Simulation summary

With PET-OMat-S (machine-learned potential), we obtain for hexagonal Ti₃TaNb₂C₆ [No. 187] a volume of 11.9 Å³/atom.
With DFT-LDA, we obtain for rock-salt TiN (uniaxial strain ε = -0.5% along [110]) a calculated band gap of 0.00 eV. Measurements on unstrained TiN (rock-salt (B1), Fm-3m) find a band gap of 0 eV (a metal, no gap).
With GGA-PBEsol, we obtain for K3Na3Bi2 [P-6m2] a formation energy of -0.35 eV/atom.
With r²SCAN, we obtain for β-RuTa (remark: doubtful: the cell is unstable against strain in DFT) an elastic constant C11 of 117.1 GPa, an elastic constant C12 of 346.2 GPa and an elastic constant C44 of 87.31 GPa.
Calculations on orthorhombic In₂GaP₃ [No. 44] with PET-OMat-S (machine-learned potential) yield a bulk modulus of 63 GPa.
Calculations on a freestanding sheet of Y₂Sb₄Te₉ with GGA-PBEsol yield an ionization potential of 5.18 eV.
Calculations on CdSnSi2O6 [C2/c] (+1.2% biaxial strain in the (001) plane) with TPSS yield an electron effective mass of 1.68 m_e.
With DFT-LDA, we obtain for monoclinic MnFe₂ [No. 12] (remark: doubtful: it includes the strain energy of another functional's geometry) a formation energy of 0.01 eV/atom.
With MACE-MPA-0 (machine-learned potential), we obtain for tetragonal Na₃AsS₄ [No. 114] (biaxial ε∥ = +2.4%, (100) plane) an energy relative to the unstrained cell of 3.600 meV/atom and a mean in-plane stress, positive in tension of 1.014 GPa.
Calculations on monoclinic AlSc₅GaN₇ [No. 8] with GGA-PBEsol yield an electron effective mass of 0.30 m_e.
Calculations on cubic BiTiO₃ [No. 221] (at 8 gigapascals) with GGA-PBEsol yield a volume of 11.6 Å³/atom.
Calculations on orthorhombic Ga₃AlAs₃Sb [No. 25] with HSEsol yield a calculated smallest direct gap of 1.091 eV.
Calculations on tetragonal KHF₂ [No. 140] (biaxial ε∥ = -1.2%, (110) plane) with DFT-LDA yield a calculated band gap of 7.33 eV.
Calculations on orthorhombic Ta₂CrC₃ [No. 71] (biaxial ε∥ = -2%, (001) plane) with GGA-PBE yield a density of states within about 0.2 eV of the Fermi level of 0.270 states/eV per atom, a spin polarisation near the Fermi level of 7.60 % and a largest spin moment on one atom of 2.390 μB.
With PET-OMat-S (machine-learned potential), we obtain for tetragonal Sr₂GaPN₄ [No. 99] a lowest optical phonon at the zone centre (negative if imaginary) of -339.6 cm⁻¹.
Calculations on monoclinic Ti₃IrSi₄ [No. 6] (+1% biaxial (001) strain at constant perpendicular cell length) with r²SCAN yield a mean distance to the nearest neighbour of 2.498 Å, a shortest distance from Ir to its first shell of neighbours of 2.498 Å and a longest distance from Ir to its first shell of neighbours of 2.684 Å.